{"formula": "MgCdZn4Se4STe", "sg": "No. 1", "xc": "SCAN", "remark": "doubtful: it includes the strain energy of another functional's geometry", "Mg2Zn4Se4STe–Cd2Zn4Se4STe mixing energy (P1 endmembers as reference) [meV atom⁻¹]": 3.909}
{"formula": "Ga2Al2BP5", "sg": "No. 160", "xc": "HSE06 hybrid DFT", "formation enthalpy [eV atom⁻¹]": -0.43}
{"formula": "Zn3InAlSe6", "sg": "No. 146", "xc": "DFT (PBEsol)", "modulus of rigidity (Hill average) [GPa]": 22.73, "E_VRH [GPa]": 58.02, "single-crystal elastic constant C11 [GPa]": 72.33, "single-crystal elastic constant C12 [GPa]": 30.77, "single-crystal elastic constant C13 [GPa]": 22.03, "single-crystal elastic constant C33 [GPa]": 95.43}
{"formula": "Mg4Si3GeN8", "sg": "No. 1", "case": "+2.4% uniaxial strain along [010]", "xc": "HSE06 hybrid DFT", "calculated energy gap [eV]": 5.01}
{"formula": "Cs2K2Mg4SbP3", "sg": "No. 107", "case": "on the lattice of Cs2K2Mg4SbAs3", "xc": "HSE06 hybrid DFT", "lowest optical phonon frequency at Γ (imaginary shown as negative) [1/cm]": 43.12}
{"formula": "Sc3InAl2N6", "sg": "No. 47", "xc": "HSE06 hybrid DFT", "calculated energy gap [eV]": 1.92}
{"formula": "KAgF6", "sg": "No. 166", "xc": "r2SCAN+D4", "static relative permittivity": 5.1}
{"formula": "Na2AlInH8", "sg": "No. 38", "xc": "PBEsol+D3(BJ)", "remark": "doubtful", "directionally averaged hole effective mass (harmonic mean) [mₑ]": 1.320}
{"formula": "Cs2TaOBrCl4", "sg": "I4mm", "xc": "OFR2", "volume per atom [Å³/atom]": 29.7}
{"formula": "Ti2PdAl8", "sg": "No. 123", "xc": "EAM (force field)", "remark": "doubtful: it relaxed to a cell whose proportions differ from the given one's by over 8%; without LO-TO splitting", "highest-frequency Γ mode without LO–TO splitting [1/cm]": 292}
{"formula": "MgHfCuZn", "sg": "No. 216", "xc": "optPBE-vdW", "bulk modulus B0 [GPa]": 95}
{"formula": "CaPdO3", "sg": "P63mc", "xc": "MS1", "formation enthalpy [eV atom⁻¹]": -1.54}